Q: What does r²SCAN give for TiNbCN (R3m)?
A: The calculated density is 6.64 g/cm³, the E_coh is 7.10 eV per atom and the electronic DOS g(EF) is 0.335 per eV per atom.

Task: estimate the HSE result for HfZrO4 (I-4m2).
Answer: computed VBM–CBM gap 5.71 eV

Task: estimate the r²SCAN result for yttrium orthoaluminate (YAlO3) (P63cm, No. 185).
Answer: calculated density 4.66 g/cm³, energy above the convex hull of competing phases 98 meV per atom and E_coh 6.79 eV per atom
Measurements on YAlO3 (perovskite, Pnma) find a density of 5.37 g/cm³ (single crystal).

Task: estimate the r²SCAN result for a GeOS(001) slab (I212121, No. 24).
Answer: surface formation energy 0.77 J m-2

Q: What does r²SCAN give for the (10-10) facet of scandium aluminate (ScAlO3) (P63/mmc, No. 194)?
A: The ionisation energy is 5.81 eV.

Q: What does HSE give for KGaAl2SnP4 (P3m1, No. 156)?
A: The computed lowest direct bandgap is 2.08 eV.

Task: estimate the r²SCAN result for the (111) surface of pyrochlore Y2Ge2O7 (Fd-3m) (remark: may be polar).
Answer: surface formation energy 1.76 J m-2

Task: estimate the r²SCAN+U result for Rb3MoO4 (P21/c, No. 14).
Answer: modulus of rigidity (G) 9 GPa and Young's modulus E 23 GPa